{"formula": "orthorhombic LaTe₂", "sg": "No. 71", "experimental value": "LaTe2 (Fe2As structure, P4/nmm): density 6.82 g/cm³", "xc": "r²SCAN+rVV10", "energy above hull [meV/atom]": 80, "cohesive energy [eV/atom]": 4.64, "density [g/cm³]": 6.17, "formation energy with spin-orbit coupling [eV/atom]": -1.556}
{"formula": "Sc6Ru5Pt", "sg": "Immm", "case": "99Ru Mössbauer spectrum", "xc": "r2SCAN", "mean isomer shift against Ru metal [mm/s]": -0.14}
{"formula": "orthorhombic BaPrSn₂S₆", "sg": "No. 26", "xc": "r2SCAN", "hole mass (along a) [m_e]": 3.1, "hole mass (along c) [m_e]": 4.3, "hole mass (along b) [m_e]": 31}
{"formula": "cubic ZrCoCuIn", "sg": "No. 216", "xc": "r2SCAN", "plasma frequency [eV]": 2.25, "rms Fermi velocity [×10⁵ m/s]": 3.03, "resistivity times mean free path [×10⁻¹⁶ Ω m²]": 32.3}
{"formula": "LaMn2CmO6", "sg": "Pmc21", "xc": "r²SCAN+U", "mean Bader charge (La) [e]": 2.15, "mean Bader charge (Mn) [e]": 1.80, "mean Bader charge (Cm) [e]": 2.13, "mean Bader charge (O) [e]": -1.31}
{"formula": "trigonal Y₃ScC₂S₂", "sg": "No. 156", "xc": "r2SCAN", "nearest neighbours (Sc–C) [Å]": 2.43, "nearest neighbours (Y–C) [Å]": 2.49, "nearest neighbours (Sc–S) [Å]": 2.71, "nearest neighbours (Y–S) [Å]": 2.83}
{"formula": "monoclinic NaAlTi₃O₈", "sg": "No. 8", "xc": "r²SCAN shifted to the HSE06 gap", "refractive index at 589 nm (along b)": 2.15, "refractive index at 589 nm (at 8° from a)": 2.16, "refractive index at 589 nm (nearly perpendicular to the ab plane)": 2.22}
{"formula": "Sc4GaS3", "sg": "I4/mmm", "xc": "r2SCAN", "mean Bader charge (Sc) [e]": 1.61, "mean Bader charge (Ga) [e]": -1.78, "mean Bader charge (S) [e]": -1.55}
{"formula": "CuFe5O8", "sg": "F-43m", "xc": "r²SCAN+U", "site moments (Cu) [μB]": 0.34}
{"formula": "tetragonal Nb₆RhPd", "sg": "No. 139", "xc": "r2SCAN", "resistivity times mean free path along worst axis [×10⁻¹⁶ Ω m²]": 12.8}
{"formula": "CaMg2Al6O12", "sg": "P-6", "xc": "r2SCAN", "formation energy [eV per atom]": -3.21}
{"formula": "rhombohedral Ga₂AlSn", "sg": "No. 166", "xc": "r2SCAN", "states at the Fermi level [per eV per atom]": 0.40}
{"formula": "rhombohedral ZnNi₄O₈", "sg": "No. 166", "xc": "r²SCAN+U", "distance to the next valence band of its spin [eV]": 0.46}
{"formula": "monoclinic Li₂UZr₂Se₆", "sg": "No. 12", "xc": "HSE06", "theoretical band gap [eV]": 0.00}
{"formula": "orthorhombic MgNiSn", "sg": "No. 62", "xc": "r2SCAN", "volume [Å³ per atom]": 18.5}
{"formula": "AgFeP2O7", "sg": "P21/c", "xc": "r²SCAN+U", "Neel temperature [K]": 34, "mean field temperature [K]": 52, "Curie Weiss temperature [K]": -64, "magnon bandwidth [meV]": 6.0, "fastest magnon speed [km/s]": 3.7, "slowest magnon speed [km/s]": 0.87}